tetragonal LiPd₂H (space group I4/mmm, #139) | linear response in PBEsol | EPC constant λ: 0.19
hexagonal SrNiP (space group P6̄m2, #187) | linear response in PBEsol | EPC constant λ: 0.30
orthorhombic YRuH₃ (space group Cmcm, #63) | linear response in r²SCAN | EPC constant λ: 0.60
Ac3Sn (space group Pm-3m) | linear response in PBEsol | EPC constant λ: 0.76
hexagonal MgAlB₄ (space group P6/mmm, #191) | linear response in r²SCAN | EPC constant λ: 0.25
Zr6IrPb2 (space group P-62m) | linear response in PBEsol | EPC constant λ: 0.77
NaAu2 (space group Fd-3m) | linear response in PBEsol | EPC constant λ: 0.24
Mg2PtSi (space group P63/mmc) | linear response in PBEsol | EPC constant λ: 0.28
antiperovskite Ni₃CdN | linear response in PBEsol | EPC constant λ: 1.02
FeB-type YNi (space group Pnma, #62) | linear response in PBEsol | EPC constant λ: 0.44
D023 TiAl3 (space group I4/mmm) | linear response in r²SCAN | EPC constant λ: 0.15
Cu2PSe4 (space group I-42m) | linear response in PBEsol | EPC constant λ: 0.67
rhombohedral Ra₂CuCd (space group R3m, #160) | linear response in PBEsol | EPC constant λ: 0.29
rock-salt thorium monoantimonide | linear response in PBEsol | EPC constant λ: 0.30
RuRhAs2 (space group Pmn21) | linear response in r²SCAN | EPC constant λ: 0.50
trigonal ScNb₃In₂C₂ (space group P3m1, #156) | linear response in PBEsol | EPC constant λ: 0.17
antiperovskite Sc3InB (space group Pm-3m) | linear response in PBEsol | EPC constant λ: 0.69
cubic Ba₂PtH₆ (space group Fm3̄m, #225) | linear response in r²SCAN | EPC constant λ: 0.41
tetragonal LaAcTe (space group I4/mmm, #139) | linear response in PBEsol | EPC constant λ: 0.80
La2Yb (space group Immm) | linear response in PBEsol | EPC constant λ: 0.99
cubic Ta₇Ga (space group Im3̄m, #229) | linear response in PBEsol | EPC constant λ: 0.83
cubic CaYMg₂ (space group Fm3̄m, #225) | linear response in PBEsol | EPC constant λ: 0.32
cubic LiSc₂Os (space group Fm3̄m, #225) | linear response in PBEsol | EPC constant λ: 0.35
cubic ScRhBi (space group F4̄3m, #216) | linear response in PBEsol | EPC constant λ: 0.44
tetragonal Mo₂ReTc (space group P4₂/mmc, #131) | linear response in PBEsol | EPC constant λ: 1.37
tetragonal Li₂Cu₃Be (space group P4/mmm, #123) | linear response in PBEsol | EPC constant λ: 0.32
hexagonal LaMgZn (space group P6̄2m, #189) | linear response in PBEsol | EPC constant λ: 0.56
orthorhombic ThPd₅ (space group Cmmm, #65) | linear response in PBEsol | EPC constant λ: 0.12
tetragonal Zr₃Te₂ (space group I4/mmm, #139) | linear response in PBEsol | EPC constant λ: 0.30
cubic Na₇Cd (space group Fm3̄m, #225) | linear response in PBEsol | EPC constant λ: 0.46
cubic SrLaRh₄ (space group F4̄3m, #216) | linear response in r²SCAN | EPC constant λ: 0.47
cubic SrMgRhH₆ (space group F4̄3m, #216) | linear response in PBEsol | EPC constant λ: 2.36